MgGeF4 (C2) was studied in r2SCAN+rVV10, where its average Mg Bader charge equals 1.80 e, its average Ge Bader charge equals 1.52 e and its average F Bader charge equals -0.83 e.
NaTl3Tc2O8 (C2/m) was studied in DFT-r2SCAN, where its average Na Bader charge equals 0.90 e, its average Tl Bader charge equals 0.81 e, its average Tc Bader charge equals 2.34 e and its average O Bader charge equals -1.00 e.
Ag3Zn2 (Fdd2) was studied in DFT-r2SCAN, where its average Ag Bader charge equals -0.19 e and its average Zn Bader charge equals 0.29 e.
Within DFT-r2SCAN, Ti2ZnN (R-3m) is found to have an average Ti Bader charge of 1.44 e, an average Zn Bader charge of -0.97 e and an average N Bader charge of -1.91 e.
Within DFT-r2SCAN, Ba2Zn15Al2 (R-3m) is found to have an average Ba Bader charge of 1.09 e, an average Zn Bader charge of -0.19 e and an average Al Bader charge of 0.32 e.
Within r2SCAN+rVV10, Ba6OSe3S2 (C2/m) is found to have an average Ba Bader charge of 1.44 e, an average O Bader charge of -1.50 e, an average Se Bader charge of -1.42 e and an average S Bader charge of -1.45 e.
Mg2Zn3Ga8 (C2/m) was studied in DFT-r2SCAN, where its average Mg Bader charge equals 1.56 e, its average Zn Bader charge equals -0.06 e and its average Ga Bader charge equals -0.37 e.
Within DFT-r2SCAN, YPO4 (Cmcm) is found to have an average Y Bader charge of 2.36 e, an average P Bader charge of 3.88 e and an average O Bader charge of -1.56 e.
Within DFT-r2SCAN, NaSr3IrO6 (R-3c) is found to have an average Na Bader charge of 0.86 e, an average Sr Bader charge of 1.59 e, an average Ir Bader charge of 1.91 e and an average O Bader charge of -1.26 e.
KAgNpBr6 (P-31c) was studied in r2SCAN+U, where its average K Bader charge equals 0.87 e, its average Ag Bader charge equals 0.56 e, its average Np Bader charge equals 2.20 e and its average Br Bader charge equals -0.60 e.
Within DFT-r2SCAN, Ca3AgSi3 (C2/m) is found to have an average Ca Bader charge of 1.36 e, an average Ag Bader charge of -0.66 e and an average Si Bader charge of -1.14 e.
Within DFT-r2SCAN, LuRhZn4 (F-43m) is found to have an average Lu Bader charge of 1.60 e, an average Rh Bader charge of -0.92 e and an average Zn Bader charge of -0.17 e.
YRh2Cu3 (P6/mmm) was studied in DFT-r2SCAN, where its average Y Bader charge equals 1.76 e, its average Rh Bader charge equals -0.71 e and its average Cu Bader charge equals -0.11 e.
Within r2SCAN+rVV10, CsK2InAs2 (Ibam) is found to have an average Cs Bader charge of 0.67 e, an average K Bader charge of 0.76 e, an average In Bader charge of 0.62 e and an average As Bader charge of -1.41 e.
Within DFT-r2SCAN, TlCu3S2 (C2/m) is found to have an average Tl Bader charge of 0.61 e, an average Cu Bader charge of 0.40 e and an average S Bader charge of -0.90 e.
BaSbTe3 (P212121) was studied in r2SCAN+rVV10, where its average Ba Bader charge equals 1.38 e, its average Sb Bader charge equals 0.62 e and its average Te Bader charge equals -0.67 e.
Sc2Zn6Si3 (P-62m) was studied in DFT-r2SCAN, where its average Sc Bader charge equals 1.55 e, its average Zn Bader charge equals -0.05 e and its average Si Bader charge equals -0.93 e.
BaSrAg (Pbca) was studied in DFT-r2SCAN, where its average Ba Bader charge equals 0.93 e, its average Sr Bader charge equals 1.04 e and its average Ag Bader charge equals -1.97 e.
Within r2SCAN+U, Ca2TaWO6 (P21/m) is found to have an average Ca Bader charge of 1.60 e, an average Ta Bader charge of 2.95 e, an average W Bader charge of 2.06 e and an average O Bader charge of -1.37 e.
CaIr4Ge6 (I-42m) was studied in DFT-r2SCAN, where its average Ca Bader charge equals 1.44 e, its average Ir Bader charge equals -0.94 e and its average Ge Bader charge equals 0.39 e.
Within DFT-r2SCAN, BaSrPdSi3 (Fmmm) is found to have an average Ba Bader charge of 1.22 e, an average Sr Bader charge of 1.42 e, an average Pd Bader charge of -1.04 e and an average Si Bader charge of -0.53 e.
Sr5P8 (C2/m) was studied in r2SCAN+rVV10, where its average Sr Bader charge equals 1.44 e and its average P Bader charge equals -0.90 e.
Within DFT-r2SCAN, NaHg2 (P6/mmm) is found to have an average Na Bader charge of 0.81 e and an average Hg Bader charge of -0.41 e.
Within r2SCAN+rVV10, LiInSe2 (lithium selenoindate) (Pna21) is found to have an average Li Bader charge of 0.88 e, an average In Bader charge of 1.17 e and an average Se Bader charge of -1.02 e.
Within DFT-r2SCAN, ordered Ba0.5Sr0.5CuAs (P-3m1) is found to have an average Ba Bader charge of 1.30 e, an average Sr Bader charge of 1.42 e, an average Cu Bader charge of -0.10 e and an average As Bader charge of -1.26 e.
LiCoPO4 (C2/c) was studied in r2SCAN+U, where its average Li Bader charge equals 0.91 e, its average Co Bader charge equals 1.48 e, its average P Bader charge equals 3.87 e and its average O Bader charge equals -1.56 e.
Ba3Pd2Ag (R-3c) was studied in DFT-r2SCAN, where its average Ba Bader charge equals 1.10 e, its average Pd Bader charge equals -1.21 e and its average Ag Bader charge equals -0.89 e.
Within r2SCAN+U, K2TlMoF6 (P21/c) is found to have an average K Bader charge of 0.90 e, an average Tl Bader charge of 0.88 e, an average Mo Bader charge of 2.14 e and an average F Bader charge of -0.80 e.
CsAg5F8 (C2/m) was studied in DFT-r2SCAN, where its average Cs Bader charge equals 0.92 e, its average Ag Bader charge equals 0.96 e and its average F Bader charge equals -0.71 e.
RbLiMnCl4 (P21/m) was studied in r2SCAN+U+rVV10, where its average Rb Bader charge equals 0.87 e, its average Li Bader charge equals 0.89 e, its average Mn Bader charge equals 1.46 e and its average Cl Bader charge equals -0.80 e.
V2Rh3Pt3 (Pmmm) was studied in DFT-r2SCAN, where its average V Bader charge equals 1.35 e, its average Rh Bader charge equals -0.25 e and its average Pt Bader charge equals -0.65 e.
CuScSnS3 (Cmcm) was studied in DFT-r2SCAN, where its average Cu Bader charge equals 0.43 e, its average Sc Bader charge equals 1.84 e, its average Sn Bader charge equals 1.17 e and its average S Bader charge equals -1.15 e.